| Formula | Symmetry | System | Functional | Remark | Result |
|---|---|---|---|---|---|
| SnHfSiGeO8 | Imm2, no. 44 | Bi_Sn, 1 in 4 | PBE | doubtful | net μ_spin per cell 0.926 Bohr magnetons |
| PtPdSi2 | Pmn21 | neutral O interstitial, 32-atom cell, from the pure elements | SevenNet-l3i5 (machine-learned potential) | - | ΔE_f -0.91 eV |
| antimony(III) selenide (Sb2Se3) | - | Sn_Sb in a sheet, 1 in 14 | PBE | doubtful: it includes the strain energy of another functional's geometry | substitution energy -0.05 eV |
| ordered Ta0.5Nb0.5N | P-6m2, no. 187 | (11-20) face, 4.4 Å film | MACE-MPA-0 (machine-learned potential) | - | γ_surf 2.22 J/m^2 |